Simulation summary

gaseous Zn(NHMe)2 (name: bis(methylamido)zinc) was studied in binary-encounter-Bethe (BEB) theory on Hartree-Fock orbitals with an ωB97M-V threshold (remark: not checked against measurements), where its total ionization cross section at an incident electron energy of 70 eV equals 13.7 Å², its total ionization cross section at an incident electron energy of 100 eV equals 13.5 Å², its total ionization cross section at an incident electron energy of 200 eV equals 11.1 Å², its total ionization cross section at an incident electron energy of 500 eV equals 6.87 Å² and its total ionization cross section at an incident electron energy of 1000 eV equals 4.30 Å².
an O vacancy close to the o-Hf0.5Zr0.5O2(100)/a-SiO2 heterointerface (0.3 Å into the orthorhombic Hf0.5Zr0.5O2 from interface 1) was studied in DFT-HSE06 (remark: one site in one model; shallow levels aren't counted), where its equilibrium defect charge state for E_F at the orthorhombic Hf0.5Zr0.5O2 VBM equals 2 e and its stable charge q for E_F at the CBM of orthorhombic Hf0.5Zr0.5O2 equals -2 e.
A gain peak (mostly the antisymmetric C-H stretch of CH3 bonded to C) in the infrared difference spectrum (after less before, reacting groups only, field normal to the surface, 20 cm-1 line width) of the step O-H* + Hf(NEtMe)4 → O-Hf(NEtMe)3* + HNEtMe on amorphous SiO2 with 4.1 OH per nm² (1.5 nm² cell) was studied in r2SCAN+rVV10 (remark: not checked against measurements; one small patch, and a learned potential made the glass; the product may have lower forms), where its integrated absorption intensity A gained per cell, as for one IR line of equal height equals 27 km/mol.
CH3-covered Si/Ti-terminated Ti5Si3(0001) (1.44 nm² cell) was studied in rev-vdW-DF2 (remark: the surface itself rearranges; at best metastable in rev-vdW-DF2; the program warned about an electronic state), where its work function for an areal density of 12.5 adsorbates per nm² equals 3.72 eV and its Bader net charge per adsorbed species (mean) at 12.5/nm² equals -0.68 e.
The reaction Cu(acac)* + H* (on O) → Cu vacancy holding 1 H + Cu(acac)(g) at a top Cu atom (originally bonded to 1 O) on bare Cu2O(111) (1.24 nm² cell) was studied in HSE06-D3(BJ)//r2SCAN+rVV10 (remark: not checked against measurements; its electronic state is in doubt), where its energy to desorb the etch product equals 3.91 eV.
A substitutional Al impurity at the Zr site adjacent to a H interstitial defect in monoclinic HfZrO4 in Pc, no. 7 (polar orthorhombic phase, Hf and Zr in alternate (001) planes, charge 0, C1 symmetry, local vibrational mode: the 2nd highest of 2 found about its light atoms, a bend or wag of H across its bond to O) was studied in DFT-r2SCAN (remark: further local modes may be missing), where its deuterium isotopic shift Δν in the harmonic approximation (D substituted for the defect H) equals -291.7 cm^-1, its H/D wavenumber ratio in the harmonic approximation on deuteration of the defect equals 1.359 and its change in harmonic vibrational frequency on ¹⁸O labelling of one ¹⁶O lying 0.98 Å from the H of the defect equals -2.2 cm^-1.
the gas-phase dissociative ionization e⁻ + MoCp(OH) → Mo(OH)⁺ + Cp + 2 e⁻ was studied in CCSD(T)//ωB97X-D3(BJ) (remark: not checked against measurements; some of this molecule's thresholds have a large triples correction), where its thermochemical threshold E_th(0 K) equals 11.84 eV.
Within ωB97M-V/SMD//B3LYP-D4, the aqueous cleavage of the Sn-O bond of Sn(OH)3-OSn(OH)3 (a cluster model of SnO2) by HF (1 further explicit water, etchant at 1 mol/L, a path on which the metal first binds the new group) (remark: this method missed its lab check; the metal has fewer neighbors than in many solids, so may react far more easily than its film; the metal may hold too few waters; ωB97M-V's barriers on metals are below measured ones; forms with a further bridge, which can be much lower, were left out) is found to have a gas-phase electronic term ΔE‡_gas of the Gibbs energy of activation at 25 °C of 64.9 kJ mol⁻¹, a solvation part of ΔG_act (continuum model, T = 25 °C) of -14.1 kJ mol⁻¹, a ΔZPE‡ at 25 °C of 1.5 kJ mol⁻¹, a thermal enthalpy component of the free energy barrier at 25 °C of -2.5 kJ mol⁻¹ and an entropy correction (-TΔS) to the Gibbs activation energy at 25 °C of 4.4 kJ mol⁻¹.
Within transition-state theory on CCSD(T)//PBE0-D3(BJ), the gas-phase reaction MoOCl4 + H2O → MoOCl3(OH) + HCl (remark: not checked against measurements; the barrier from the reactants' complex may be much higher) is found to have a log10(k_obs/s⁻¹) under pseudo-first-order conditions, 100 Pa co-reactant, 200 °C of -0.3, a log10(k_obs/s⁻¹) under pseudo-first-order conditions, 100 Pa co-reactant, 300 °C of 0.3 and a log10(k_obs/s⁻¹) under pseudo-first-order conditions, 100 Pa co-reactant, 400 °C of 0.7.
An isolated [110] nanowire with a diameter of 0.98 nm, made of cubic TiN in Fm-3m, no. 225 (24 atoms per repeat, as Ti12N12) was studied in DFT-r2SCAN (remark: magnetic here, unlike the bulk, perhaps spuriously), where its mean relative bond-length change Δd/d_0 on relaxing the ideal bulk-truncated structure equals -1.8 % and its max. NW cross-sectional width (nucleus to nucleus) equals 9.0 Å.
Within ωB97M-V//PBE0-D3(BJ), the gas-phase reaction ZnH(nPr) → ZnH2 + propene (remark: not checked against measurements) is found to have a reaction enthalpy ΔH_r at T = 298 K of 91.6 kJ mol⁻¹, a ΔG_r at 298 K and 1 bar of 52 kJ mol⁻¹, a ΔG_r at 500 K and 1 bar of 24 kJ mol⁻¹ and a ΔG_r at 700 K and 1 bar of -3 kJ mol⁻¹.
Within dielectric-dependent r2SCAN hybrid on r2SCAN geometries, As substituting for Si at the 90° Shockley partial in cubic Si in Fd-3m, no. 227 (Burgers vector 1/6⟨112⟩, line along ⟨110⟩, glide plane (111), core structure: glide set, with the double-period reconstruction, one defect per 15.4 Å of line) (remark: the same calculation in r2SCAN missed its lab check) is found to have a defect–dislocation binding energy for q = +1, positive for attraction of 0.15 eV.
Within DFT-HSE06, Li on Ga's site in wurtzite GaN in P63mc (charge -1, spin 1/2, about C3v symmetry, nucleus: Li with 3 N at 1.96 Å, part of the defect, 2.45 Å from the atom with the most spin) is found to have a smallest-magnitude principal component of the ⁷Li HFC tensor of -1.58 MHz, an intermediate-magnitude principal value of the ⁷Li hyperfine tensor of -8.97 MHz and a ⁷Li principal hyperfine coupling constant of largest magnitude of -8.97 MHz.
Within ωB97M-V/SMD//B3LYP-D4, aqueous Si(GeH3)(OH)2-H (before any attack on the bond shown by the dash) is found to have a Si(central)–H(leaving) Wiberg index of 0.89, a net atomic charge of the silicon centre from intrinsic atomic orbitals of 1.28 e, an IAO charge on the leaving H of -0.18 e, a HOMO level of -9.667 eV and a lowest virtual orbital energy ε_L (possibly a diffuse state) of 0.887 eV.
gaseous SiBr(OMe) (name: bromo(methoxo)silicon) was studied in binary-encounter-Bethe (BEB) theory on Hartree-Fock orbitals with an ωB97M-V threshold (remark: not checked against measurements), where its Maxwell-averaged electron ionisation rate coefficient ⟨σv⟩ at T_e = 2 eV equals 3.6e-16 m³/s, its Maxwell-averaged electron ionisation rate coefficient ⟨σv⟩ at T_e = 3 eV equals 2.8e-15 m³/s, its Maxwell-averaged electron ionisation rate coefficient ⟨σv⟩ at T_e = 5 eV equals 1.7e-14 m³/s and its Maxwell-averaged electron ionisation rate coefficient ⟨σv⟩ at T_e = 10 eV equals 8.4e-14 m³/s.
the surface reaction CH2CCCH2CHC* + O* ⟶ CH2CCCHCHC* + OH* on the Ir(211) slab was studied in r2SCAN+rVV10//rev-vdW-DF2 (remark: not checked against measurements), where its reaction energy relative to isolated adsorbed species, without coadsorbate interactions equals -0.10 eV.